Simulation summary

[rSCAN] BaSiCl5F (I4mm) (remark: doubtful: it includes the strain energy of another functional's geometry): energy of mixing from BaSiF6 and BaSiCl6 in the Fm-3m structure = -8.963 meV/atom
[DFT (PBEsol)] BaSiClF5 (I4mm) (remark: doubtful: the cell and its end members may not have kept one structure): energy of mixing from BaSiF6 and BaSiCl6 in the Fm-3m structure = -7.857 meV/atom